Calculated properties

compound & symmetry & case & method & remark & result \\
\hline
molybdenum interstitial in amorphous W2C & - & initial guess: largest voids, structure relaxed, mean across sites & RPBE on r2SCAN geometries & not checked against measurements; a learned potential made the glass; an estimate, as the glass settled further at some sites & dissolution energy relative to bulk Mo 0.96 eV \\
niobium disilicide (NbSi2) & P6222 & Fe in an interstitial position (Fe_i) & optB86b-vdW on r2SCAN geometries & not checked against measurements & dissolution energy of Fe, referenced to bulk Fe 1.32 eV \\
Ta4N5 & I4/m & substitutional Zn impurity at the Ta site (ZnTa), element-rich limits at μ_i = μ_i(pure element) or where a vacancy formation energy reaches zero, other compounds neglected & optB86b-vdW on r2SCAN geometries & not checked against measurements & heat of solution of bulk zinc at the Ta-rich limit 3.09 eV; heat of solution of bulk zinc at the N-rich limit 0.53 eV \\
molybdenum hemicarbide (Mo2C) & Pbcn & substitutional Ge impurity at the C site (GeC), element-rich limits at μ_i = μ_i(pure element) or where a vacancy formation energy reaches zero, other compounds neglected & optB86b-vdW on r2SCAN geometries & not checked against measurements & heat of solution of bulk germanium at the Mo-rich limit 3.72 eV; heat of solution of bulk germanium at the C-rich limit 4.28 eV \\
iridium(IV) oxide (IrO2) & P42/mnm & substitutional K impurity at the Ir site (KIr), element-rich limits at μ_i = μ_i(pure element) or where a vacancy formation energy reaches zero, other compounds neglected & r2SCAN & not checked against measurements & heat of solution of bulk potassium at the Ir-rich limit 2.96 eV; heat of solution of bulk potassium at the O-rich limit 0.10 eV \\
Pd2Si & P-62m & W on Pd's site, the lowest of the inequivalent sites, rich limits set by the pure elements or spontaneous vacancies, ignoring other compounds & RPBE on r2SCAN geometries & not checked against measurements & heat of solution of bulk tungsten at the Pd-rich limit 2.29 eV; heat of solution of bulk tungsten at the Si-rich limit 1.30 eV \\
NbAl3 & I4/mmm & Cu on Nb's site, rich limits set by the pure elements or spontaneous vacancies, ignoring other compounds & RPBE on r2SCAN geometries & not checked against measurements & heat of solution of bulk copper at the Nb-rich limit 2.15 eV; heat of solution of bulk copper at the Al-rich limit 0.47 eV \\
TiAlN2 & I41/amd & substitutional In impurity at the Al site (InAl), chemically ordered alloy & r2SCAN & not checked against measurements & heat of solution of indium (references: bulk In and bulk Al) 4.60 eV \\
titanium diboride (TiB2) & P6/mmm & substitutional Zn impurity at the Ti site (ZnTi) & RPBE on r2SCAN geometries & not checked against measurements; may not be converged with the cell's size & heat of solution of zinc (references: bulk Zn and bulk Ti) 4.82 eV \\
an extra Ni atom in phosphosilicate glass with one P to eight Si & - & charge -1, Fermi level at mid-gap, mean over cells' lowest sites & PBEsol on r2SCAN geometries & not checked against measurements; the glass is a bond-switching model & dissolution energy relative to bulk Ni 3.63 eV; solution energy referenced to the isolated Ni atom -1.83 eV \\
an extra Rh atom in silicon-rich hydrogenated amorphous silicon nitride (SiN:H) with 13% H & - & charge +3, Fermi level at mid-gap, mean over cells' lowest sites & HSE06 on r2SCAN geometries & not checked against measurements; the glass is a bond-switching model & solution energy referenced to the isolated Rh atom -0.39 eV \\
borosilicate glass with a 4:15 molar ratio of boron to silicon (model composition Si30B8O72) & - & one H2O molecule, guest in the most stable position of one cell, its centre 2.14 Å from the nearest atom of the empty glass, nearest guest–host pair O–B at 1.79 Å & r2SCAN on r2SCAN+rVV10 geometries & not checked against measurements; the glass is a bond-switching model & E_sol (vs. free gas, < 0 if bound) -0.36 eV \\
extra Ir atom in organosilicate low-k glass (SiCOH) with one methyl group bonded to each Si & - & q = +1, midgap Fermi level, mean over the most stable site in each supercell & PBEsol on r2SCAN geometries & not checked against measurements; the glass is a bond-switching model & dissolution energy relative to bulk Ir 4.63 eV; solution energy referenced to the isolated Ir atom -3.74 eV \\
trimolybdenum silicide (Mo3Si) & Pm-3n & V_Si–Ar complex, Ar adjacent to 12 Mo, incl. Si vacancy formation, μ_Ar from Ar(g), μ_Si from pure Si & r2SCAN+rVV10 on rescaled r2SCAN geometries & not checked against measurements & dissolution energy neglecting zero-point vibrations 10.73 eV; energy of solution corrected for zero-point vibrations using r2SCAN frequencies 10.75 eV \\
HfB2 & P6/mmm & O trapped at a vacancy of Hf, O next to 1 B, including the vacancy's formation, O taken from O2 gas, removed Hf referred to the pure element & PBEsol on rescaled r2SCAN geometries & not checked against measurements & dissolution energy neglecting zero-point vibrations 5.05 eV; energy of solution corrected for zero-point vibrations using r2SCAN frequencies 5.10 eV \\
zirconium disilicide (ZrSi2) & Cmcm & Mg in an interstitial position (Mg_i) & RPBE on r2SCAN geometries & not checked against measurements & dissolution energy of Mg, referenced to bulk Mg 3.26 eV \\
titanium disilicide (TiSi2) & Fddd & V_Si–I complex, I adjacent to 5 Ti and 9 Si, including the cost of creating the Si vacancy, relative to gas-phase I2 and pure silicon & PBEsol on rescaled r2SCAN geometries & not checked against measurements & dissolution energy neglecting zero-point vibrations 2.22 eV; energy of solution corrected for zero-point vibrations using r2SCAN frequencies 2.25 eV \\
an extra Ir atom in amorphous CaMgSi2O6 & - & charge -1, Fermi level at mid-gap, mean over cells' lowest sites & PBEsol on r2SCAN geometries & not checked against measurements; a learned potential made the glass & dissolution energy relative to bulk Ir 4.38 eV; solution energy referenced to the isolated Ir atom -3.99 eV \\
MoP & P-6m2 & O trapped at a vacancy of P, O next to 3 Mo, including the vacancy's formation, O taken from O2 gas, removed P referred to the pure element & r2SCAN+rVV10 on rescaled r2SCAN geometries & not checked against measurements & dissolution energy neglecting zero-point vibrations 0.68 eV; energy of solution corrected for zero-point vibrations using r2SCAN frequencies 0.71 eV \\
ruthenium monosilicide (RuSi) & Pm-3m & Ta in an interstitial position (Ta_i) & RPBE on r2SCAN geometries & not checked against measurements; it pushes an atom of Si off its site & dissolution energy of Ta, referenced to bulk Ta 6.37 eV \\
NiAl & Pm-3m & Nb on Al's site, rich limits set by the pure elements or spontaneous vacancies, ignoring other compounds & PBEsol on r2SCAN geometries & not checked against measurements & heat of solution of bulk niobium at the Ni-rich limit 0.17 eV; heat of solution of bulk niobium at the Al-rich limit 1.29 eV \\
TiSi & Pnma & Pt on Ti's site & RPBE on r2SCAN geometries & not checked against measurements & heat of solution of platinum (references: bulk Pt and bulk Ti) 1.78 eV \\
Ru2Al3 & I4/mmm & substitutional In impurity at the Ru site (InRu), element-rich limits at μ_i = μ_i(pure element) or where a vacancy formation energy reaches zero, other compounds neglected & PBEsol on r2SCAN geometries & not checked against measurements & heat of solution of bulk indium at the Ru-rich limit 2.34 eV; heat of solution of bulk indium at the Al-rich limit 0.66 eV \\
niobium subnitride (Nb2N) & P-31m & substitutional Mn impurity at the N site (MnN), energetically preferred site among the inequivalent ones & RPBE on r2SCAN geometries & not checked against measurements & solution energy of Mn relative to bulk Mn and N2 5.67 eV \\
MoSi2 & I4/mmm & interstitial Mg & RPBE on r2SCAN geometries & not checked against measurements; may not be converged with the cell's size; it pushes an atom of Si off its site & dissolution energy of Mg, referenced to bulk Mg 5.69 eV \\
interstitial Ni in p-OSG (SiCOH), CH3/Si = 2/3 & - & q = +1, midgap Fermi level, mean over the most stable site in each supercell & r2SCAN+rVV10 on r2SCAN geometries & not checked against measurements; the glass is a bond-switching model & dissolution energy relative to bulk Ni 2.66 eV; solution energy referenced to the isolated Ni atom -2.19 eV \\
gold interstitial in amorphous Si3N4 & - & q = +3, midgap Fermi level, mean over the most stable site in each supercell & r2SCAN+rVV10 on r2SCAN geometries & not checked against measurements; a learned potential made the glass; charge or spin leaves the guest in some cells; the guest binds to a flaw of the glass in some cells & dissolution energy relative to bulk Au 6.44 eV; solution energy referenced to the isolated Au atom 2.62 eV \\
trinickel silicide (Ni3Si) & Pm-3m & substitutional Pt impurity at the Ni site (PtNi), element-rich limits at μ_i = μ_i(pure element) or where a vacancy formation energy reaches zero, other compounds neglected & RPBE on r2SCAN geometries & not checked against measurements & heat of solution of bulk platinum at the Ni-rich limit 0.12 eV; heat of solution of bulk platinum at the Si-rich limit -0.45 eV \\
isolated Ir atom dissolved in sp²-bonded a-BN & - & q = +1, midgap Fermi level, mean over the most stable site in each supercell & r2SCAN & not checked against measurements; the glass is a bond-switching model; the guest binds to a flaw of the glass in some cells; the glass settled further in some cells & dissolution energy relative to bulk Ir 3.03 eV; solution energy referenced to the isolated Ir atom -4.08 eV \\
tantalum diboride (TaB2) & P6/mmm & Mn in an interstitial position (Mn_i) & r2SCAN & not checked against measurements; the ideal crystal is unstable in this method; it pushes an atom of B off its site & dissolution energy of Mn, referenced to bulk Mn 5.51 eV \\
dinickel silicide (Ni2Si) & Pnma & substitutional vanadium impurity at the Si site & PBEsol on r2SCAN geometries & not checked against measurements & heat of solution of vanadium (references: bulk V and bulk Si) 1.69 eV \\
a-GeSe2 & - & one CO molecule, guest in the most stable position of one cell, its centre 3.29 Å from the nearest atom of the empty glass, nearest guest–host pair C–Se at 3.41 Å & PBE0-D3(BJ) on r2SCAN+rVV10 geometries & not checked against measurements; a learned potential made the glass & E_sol (vs. free gas, < 0 if bound) -0.30 eV \\